{"compound": "GaCo3N", "space_group": "Pm-3m, no. 221", "method": "r2SCAN", "average Bader charge of Co [e]": 0.35, "average Bader charge of Ga [e]": 0.30, "average Bader charge of N [e]": -1.35}
{"compound": "Rb2AmO4", "space_group": "I4/mmm", "method": "r2SCAN", "valence-band separation Ev1 − Ev2 within the VBM spin channel [eV]": 0.14}
{"compound": "AlCa5", "space_group": "Pnma, no. 62", "method": "r2SCAN", "Al magnetic moment [Bohr magnetons]": 0.12}
{"compound": "Bi2Rh3S2", "space_group": "C2/m, no. 12", "method": "r2SCAN", "Rh-4d N(EF) per eV per Rh atom": 0.36, "Bi-6s N(EF) per eV per Bi atom": 0.043, "Bi-6p N(EF) per eV per Bi atom": 0.23, "S-3p N(EF) per eV per S atom": 0.16}
{"compound": "Ac3O4At", "space_group": "P4/mmm, no. 123", "method": "r2SCAN", "formation enthalpy [eV/atom]": -3.4}
{"compound": "SrNbGe3", "space_group": "P63/mmc", "method": "r2SCAN", "ωp [eV]": 3.08, "vF,rms [×10⁵ m/s]": 5.41, "ρλ [×10⁻¹⁶ Ω m²]": 29.4, "lowest Drude plasma frequency [eV]": 2.76, "plasma frequency along the direction where it is highest [eV]": 3.23, "resistivity × MFP along the best axis [×10⁻¹⁶ Ω m²]": 27.7}
{"compound": "UNaS3", "space_group": "P2_1/m, no. 11", "method": "r²SCAN+rVV10", "first-neighbor distance r(U–S) [Å]": 2.43, "first-neighbor distance r(Na–S) [Å]": 2.74}
{"compound": "Ga3Cu2NiZrHf2", "space_group": "Amm2, no. 38", "method": "r2SCAN", "total DOS at the Fermi energy calculated with SOC [per eV per atom]": 0.34}